Computed values

Within r2SCAN+SOC, a neutral Ga-site vacancy (site 4 of 7) in Ga$_{7}$N$_{2}$P$_{2}$As$_{3}$ (#1) (periodic cell with 28 atoms) is found to have a computed widest gap near the Fermi level of 0.337 eV and a computed gap between filled and empty levels of 0.000 eV.